crystal  space group  system  method  formation energy from the elements [eV atom⁻¹]
Nd5BiTe4  Immm  -  r2SCAN+rVV10  -1.60
LaMnO6SbSr  Pc  -  r2SCAN+U  -2.73
SbSc2Y  P42/n  -  r2SCAN+rVV10  -0.66
Al5Cu6  Cm  -  DFT-r2SCAN  -0.20
AlBHf2  P63/mmc  -  DFT-r2SCAN  -0.41
ZrNi3Ge2  C2/m  -  DFT-r2SCAN  -0.55
HNb4P4Rh4  Pm  no spin  DFT-r2SCAN  -0.83
Cu2HgS3SeSi  Pmn21  -  r2SCAN+rVV10  -0.45
LaO12Y7  C2/c  -  DFT-HSE06  -3.68
GePtY  Pnma  -  DFT-r2SCAN  -1.23
In5Pb  Cmmm  -  DFT-r2SCAN  0.01
NaCuTe  P4/nmm  -  DFT-r2SCAN  -0.58